formula; theory; remark; energy of adsorption from the free atom (negative for stable adsorption) [eV]
adsorbed Ru monomer on O-modified Cu(100) (¼ ML O); r2SCAN+rVV10; "this method missed its lab check on metal adatoms; the adatom is metastable, as it's lower once it enters or rearranges the surface; functionals disagree on its spin; the added element's arrangement is assumed"; -4.152
isolated Cu adatom on Ru(0001) with 25% Sn in the top layer; PBEsol; "the same calculation in r2SCAN+rVV10 missed its lab check on metal adatoms; the added element's arrangement is assumed"; -3.384
a single W adatom on W(110) with Pd in a quarter of its top layer; RPBE; "the same calculation in r2SCAN+rVV10 missed its lab check on metal adatoms; the added element's arrangement is assumed"; -6.302
a single W adatom on one layer of pseudomorphic Nb on Mo(110); RPBE; "the same calculation in r2SCAN+rVV10 missed its lab check on metal adatoms; the added element's arrangement is assumed"; -5.131